r2SCAN meta-GGA gives LaYRh2 (Amm2, #38) a La 5d PDOS per atom integrated over occupied states of 2.2, a mean energy of the filled lanthanum 5d states measured from the Fermi level of -2.10 eV, a La 4f PDOS per atom integrated over occupied states of 0.2, a mean energy of the filled lanthanum 4f states measured from the Fermi level of -1.56 eV, an Y 4d PDOS per atom integrated over occupied states of 1.8 and a mean energy of the filled yttrium 4d states measured from the Fermi level of -2.00 eV.
r2SCAN meta-GGA gives ZrCrAs (P-62m) an avg. Bader charge (Zr) of 1.34 e, an avg. Bader charge (Cr) of 0.35 e and an avg. Bader charge (As) of -1.69 e.
r2SCAN meta-GGA predicts that Np2N2Se (P-3m1, #164) has a magnitude of the Np spin magnetic moment with spin-orbit coupling of 2.35 μB.
r2SCAN meta-GGA predicts that YScIrZn (F-43m, #216) has a rigidity modulus of 34.7 GPa, a Young's modulus of elasticity of 94.2 GPa, a ν of 0.36, a mass density of 8.47 g cm⁻³, a bulk modulus of 111 GPa and an A^U of 0.01.